DFT results

DFT (r2SCAN) gives Sn3SiO8 (#12) a computed band gap of 2.11 eV.